A Cl-for-Se substitution (site 1 of 9) in Zr2Hf3SSe9 [P3m1] (sublattice concentration 1/36) was studied in rVV10, where its computed E_LUMO − E_HOMO equals 0.000 eV.